Simulation summary

| compound | symmetry | theory | remark | alloy formation enthalpy from the I4/mcm parent compounds LaAlO3 and LuAlO3 [meV/atom] |
|---|---|---|---|---|
| Al2LuLaO6 | I-42m | SevenNet-l3i5 (machine-learned potential) | doubtful: the cell and its end members may not have kept one structure | 12.41 |